Computed values

HISS predicts that the (001) face of Ag4Zr (space group Immm) (7.3 Å slab) (remark: doubtful: it includes the strain energy of another functional's geometry) has an E_surf of 0.81 J m⁻². vdW-DF-C09 predicts that the (110) face of TaMg2N3 (space group C2/c) (14.9 Å slab) (remark: doubtful: it includes the strain energy of another functional's geometry) has an E_surf of 1.85 J m⁻². WC gives the (101) face of PdNb2 (space group I4/mcm) (9.9 Å slab) (remark: doubtful: it includes the strain energy of another functional's geometry) an E_surf of 2.32 J m⁻². DFT-PBEsol predicts that the (110) face of lead hexafluorozirconate (space group Cmme) (6.2 Å slab) has an E_surf of 0.30 J m⁻². hybrid DFT (HSE06) predicts that the (001) face of InAgAu (space group P4/nmm) (8.7 Å slab) (remark: doubtful: it includes the strain energy of another functional's geometry) has an E_surf of 0.84 J m⁻². PET-MAD-S 1.6 (machine-learned potential) predicts that the (100) face of InAu4Pd (space group C2/m) (8.7 Å slab) has an E_surf of 1.04 J m⁻². HISS gives the (11-20) face of Co2RhLa6 (space group P-31m) (7.0 Å slab) (remark: doubtful: it includes the strain energy of another functional's geometry) an E_surf of 0.84 J m⁻². DFT (r2SCAN) predicts that the (001) face of CmAs (space group Fm-3m) (14.5 Å slab) has an E_surf of 0.74 J m⁻². PET-MAD-S 1.6 (machine-learned potential) gives the (11-20) face of BiZnFr (space group P-6m2) (4.7 Å slab) an E_surf of 0.30 J m⁻². DFT (r2SCAN) gives the (010) face of NiMnLa2O6 (space group P21/c) (5.4 Å slab) an E_surf of 1.37 J m⁻². HISS gives the (110) face of zirconium(IV) telluride (space group C2/m) (10.7 Å slab) (remark: doubtful: it includes the strain energy of another functional's geometry) an E_surf of 0.60 J m⁻². MACE-MPA-0 (machine-learned potential) gives the (100) face of AgSr8 (space group I4/mmm) (13.7 Å slab) an E_surf of 0.23 J m⁻². DFT-PBEsol gives the (10-10) face of In2Mg (space group P-62m) (19.4 Å slab) an E_surf of 0.60 J m⁻². DFT (LDA) gives the (100) face of Sc4Ge2O (space group I4/mmm) (6.2 Å slab) (remark: doubtful: it includes the strain energy of another functional's geometry) an E_surf of 1.56 J m⁻². r2SCAN+SOC predicts that the (110) face of Al2CuRu (space group Fm-3m) (4.2 Å slab) (remark: doubtful: it includes the strain energy of another functional's geometry) has an E_surf of 1.68 J m⁻². DFT (LDA) gives the (10-10) face of Ag3CaSr2 (space group P-3m1) (4.6 Å slab) (remark: doubtful: it includes the strain energy of another functional's geometry) an E_surf of 0.86 J m⁻². HSEsol gives the (110) face of GaPt2Zr2Sb (space group I-42d) (6.6 Å slab) (remark: doubtful: it includes the strain energy of another functional's geometry) an E_surf of 2.00 J m⁻². PET-OMat-S (machine-learned potential) gives the (10-10) surface of CoPdSn2 (space group P-3m1) (3.4 Å film) an E_surf of 0.98 J m⁻². HISS gives the (101) face of InPt2Sc3 (space group P4/mmm) (9.4 Å slab) (remark: doubtful: it includes the strain energy of another functional's geometry) an E_surf of 1.59 J m⁻². SevenNet-l3i5 (machine-learned potential) predicts that the (110) surface of Ti2Co (space group I4/mmm) (10.4 Å film) has an E_surf of 1.57 J m⁻². hybrid DFT (HSE06) gives the (100) face of Pt7V (space group I4/mmm) (5.8 Å slab) (remark: doubtful: it includes the strain energy of another functional's geometry) an E_surf of 2.18 J m⁻². HISS predicts that the (100) face of Cr5W4 (space group I4/mmm) (8.9 Å slab) (remark: doubtful: it includes the strain energy of another functional's geometry) has an E_surf of 4.24 J m⁻². DFT (r2SCAN) predicts that the (11-20) surface of NbCu2 (space group P6/mmm) (8.5 Å film) has an E_surf of 2.40 J m⁻². PET-OMAD-S (machine-learned potential) gives the (100) face of Sn4GeTe5 (space group I4) (14.7 Å slab) an E_surf of 0.32 J m⁻². hybrid DFT (HSE06) gives the (001) surface of Au8Sn (space group I4/mmm) (6.1 Å film) (remark: doubtful: it includes the strain energy of another functional's geometry) an E_surf of 0.87 J m⁻². DFT (r2SCAN) gives the (10-10) face of AlZn2AgSc4 (space group R-3m) (6.8 Å slab) an E_surf of 1.53 J m⁻². DFT (r2SCAN) gives the (11-20) surface of TaSnSe2 (space group P-6m2) (6.8 Å film) an E_surf of 0.83 J m⁻². DFT (LDA) gives the (100) face of Pd5Se (space group C2/m) (7.7 Å slab) (remark: doubtful: it includes the strain energy of another functional's geometry) an E_surf of 1.04 J m⁻². SevenNet-l3i5 (machine-learned potential) gives the (001) face of Mo6Nb2Ti (space group P-1) (15.1 Å slab) an E_surf of 2.74 J m⁻². HSEsol predicts that the (110) surface of FeCo2Pt (space group P4mm) (7.4 Å film) (remark: doubtful: it includes the strain energy of another functional's geometry) has an E_surf of 2.21 J m⁻². DFT-PBEsol gives the (100) face of K3H2F (space group Immm) (7.7 Å slab) an E_surf of 0.34 J m⁻². SCAN+rVV10 gives the (100) surface of CoNiCu (space group P4/nmm) (3.7 Å film) (remark: doubtful: it includes the strain energy of another functional's geometry) an E_surf of 2.51 J m⁻².